DFT results

Compound & Case & Functional & Remark & Result \\
\hline
gas-phase dissociation SrMe2 → SrMe + CH3 & - & B2GP-PLYP-D3(BJ)//ωB97X-D3(BJ) & not checked against measurements & bond dissociation energy at 0 K 1.87 eV \\
bare Ru(0001) & reaction Ru(EtCp)2 → C14H17Ru* + H* (dissociative adsorption), 1.01 nm² cell & rev-vdW-DF2//r²SCAN+rVV10 & not checked against measurements & adsorption energy before reaction (negative if bound) -1.39 eV; reaction energy (from the separated reactants to the product) -1.22 eV; reaction energy (from the separated reactants to the product, at the best site found) -1.30 eV \\
WO2Cl2 adsorbed on hydroxylated α-Al2O3(0001), with 15.3 bridging OH per nm² & coverage 0.73 per nm², intact & r²SCAN+rVV10 & a bond of the surface opens & deformation energy of the surface 1.14 eV; deformation energy of the adsorbate 1.29 eV; interaction energy of the deformed adsorbate and surface -3.65 eV; nonlocal dispersion term of the adsorption energy -0.39 eV; zero-point energy change on adsorption 0.03 eV; highest harmonic wavenumber of the adsorbate 992 cm-1 \\
H_i near the a-HfO$_{2}$/a-SiO$_{2}$ interface & 2.5 Å into the amorphous SiO2 from interface 2, bonded to 1 O at charge +1, bonded to 1 Si at charge -1 & DFT-r2SCAN & one site in one model; includes a wider rearrangement of the stack; not converged with the cell's size; the same calculation in HSE06 missed its lab check & transition level above valence band of amorphous HfO2 (+1/-1) 2.79 eV \\
N vacancy near the Si$_{3}$N$_{4}$/Al$_{0.25}$Ga$_{0.75}$N interface, polar faces of Al$_{0.25}$Ga$_{0.75}$N & 5.3 Å into the amorphous Si3N4 from interface 2, the N face, (000-1), of Al0.25Ga0.75N against Si3N4, at a site bonded to 3 Si, Fermi level at the VBM of Al0.25Ga0.75N, against N2 molecules & HISS & one site in one model; not checked against measurements & formation energy (charge -1) 6.66 eV \\
single H trapped at an O vacancy in amorphous In–Zn–O with an In:Zn cation ratio of 5:1 & mean over sites & DFT-HSE06 & a learned potential made the glass; not checked against measurements; in r2SCAN it would probably ionise first at some sites & lowest single-hop barrier (charge +1, from H on metal to a hydroxyl) 1.16 eV \\
HCl adsorbed on amorphous SiO2 with 4.1 OH per nm² & coverage 0.69 per nm², intact & r²SCAN+rVV10 & one small patch, and a learned potential made the glass; the surface is metastable, as it has a lower form & shortest hydrogen bond (Cl-H···O, from the adsorbate's H to the acceptor) 1.63 Å; largest change in Cl-H bond length on adsorption 0.062 Å \\
the gas-phase reaction HfCl3(NEt2) → HfHCl3 + EtN=CHMe & - & PBE0-D3(BJ) & not checked against measurements & reaction enthalpy at 298 K 218.5 kJ/mol; reaction entropy at 298 K and 1 bar 177 J/(mol K) \\
gaseous Ni(nacnac)2 & nacnac: N,N'-dimethyl-2,4-pentanediiminato & ωB97M-V//PBE0-D3(BJ) & - & ground-state spin multiplicity 3 \\
gaseous (diethylamino)silane (SiH3(NEt2)) & Si atom (bonded to 3 H and N), isolated molecule & r²SCAN on r²SCAN+rVV10 geometries & - & Bader charge of Si (ground state) 2.73 e; Bader charge of Si (with the core hole, counting its charge) 2.11 e \\
an adlayer of N(CH3)2 on Si-terminated ZrSi2(021) (axes c < a < b) & 0.92 nm² cell & rev-vdW-DF2 & not checked against measurements; the surface itself rearranges; a forced packing, past saturation; may be far too high, as forms that rebuild the surface were set aside & mean formation energy per adsorbate (7.6 per nm², against CH4(g), NH3(g) and H2(g)) 2.39 eV \\
amorphous InGaZnO$_{4}$ generated with a cooling rate of 3 K/ps & In atom (with a share of the trapped electrons; neighbours O at 2.10, 2.10, 2.14, 2.29 and 2.32 Å; nearest metal Ga at 2.99 Å; 2.0 Å from the defect) at an O vacancy (charge 0; the missing O was bonded to 3 In and 1 Zn; nearest metals In at 1.4 Å, In at 2.0 Å, In at 2.7 Å, Zn at 2.7 Å and Ga at 3.1 Å) & r²SCAN ΔSCF & not checked against measurements; a learned potential made the glass; it may ionize in a larger cell & core-level In 3d binding-energy shift (relative to its element's mean in the defect-free film) -0.76 eV \\